| crystal | space group | theory | ρ_calc [g/cm3] | energy above the lowest-energy combination of other phases [meV/atom] | crystal binding energy relative to isolated atoms [eV atom⁻¹] |
|---|---|---|---|---|---|
| spinel Y₂CdSe₄ | Fd-3m | r2SCAN+rVV10 | 5.05 | 3 | 4.74 |